formula  symmetry  case  functional  surface energy [J/m^2]
CaPb4Te5  I4/m  (112) surface  r2SCAN+rVV10  0.44